DFT results

## Nb2CrO6 (No. 12)
r2SCAN+U shifted to the HSE06 gap results
zero-frequency electronic refractive index: 2.26
clamped-ion dielectric permittivity ε(∞): 5.12
real refractive index (589 nm): 2.50
birefringence Δn at long wavelengths: 0.327
birefringence Δn at 589 nm: 0.676
direct optical absorption onset E_onset at 1 μm⁻¹: 2.40 eV